Mg3Mo2Al18 (Fd-3m) by r²SCAN -> reflectance (450 nm) 67 %, reflectance (550 nm) 66 %, reflectance (633 nm) 66 %, reflectance (650 nm) 66 %
CuGe3Pt4Y2 (P-4m2) by r²SCAN -> reflectance (450 nm) 41 %, reflectance (550 nm) 45 %, reflectance (633 nm) 53 %, reflectance (650 nm) 54 %
CMo2Pt (P-3m1) by r²SCAN -> reflectance (450 nm) 49 %, reflectance (550 nm) 56 %, reflectance (633 nm) 66 %, reflectance (650 nm) 67 %
FeIr2Ti (P4/mmm) by r²SCAN -> reflectance (450 nm) 59 %, reflectance (550 nm) 59 %, reflectance (633 nm) 56 %, reflectance (650 nm) 55 %
FeHfNi4 (F-43m) by r²SCAN -> reflectance (450 nm) 50 %, reflectance (550 nm) 62 %, reflectance (633 nm) 69 %, reflectance (650 nm) 69 %
GaIr3Sc2 (P-3m1) by r²SCAN -> reflectance (450 nm) 40 %, reflectance (550 nm) 52 %, reflectance (633 nm) 57 %, reflectance (650 nm) 59 %
AsSiTi (P4/nmm) by r²SCAN -> reflectance (450 nm) 52 %, reflectance (550 nm) 50 %, reflectance (633 nm) 45 %, reflectance (650 nm) 45 %
NiRuY2 (Fm-3m) by r²SCAN -> reflectance (450 nm) 41 %, reflectance (550 nm) 44 %, reflectance (633 nm) 50 %, reflectance (650 nm) 52 %
Cs2RbAg2Br7 (I4/mmm) by r²SCAN+rVV10 -> reflectance (450 nm) 2 %, reflectance (550 nm) 4 %, reflectance (633 nm) 15 %, reflectance (650 nm) 22 %
CCuLa2Ni (P4/mmm) by r²SCAN -> reflectance (450 nm) 44 %, reflectance (550 nm) 56 %, reflectance (633 nm) 49 %, reflectance (650 nm) 48 %
Sc2Zn2In (Cmmm) by r²SCAN -> reflectance (450 nm) 42 %, reflectance (550 nm) 46 %, reflectance (633 nm) 50 %, reflectance (650 nm) 50 %
CuZr8 (I4/mmm) by r²SCAN -> reflectance (450 nm) 55 %, reflectance (550 nm) 54 %, reflectance (633 nm) 62 %, reflectance (650 nm) 64 %